Computed values

According to LDA (VWN), Cu2O [Pn-3m] (-1.5% biaxial strain in the (001) plane, other dimensions held) has an average electron effective mass of 0.96 m_0. In experiments on unstrained Cu2O (cuprite, Pn-3m), the electron mass is 0.99 m_e (polaron mass, uncorrected).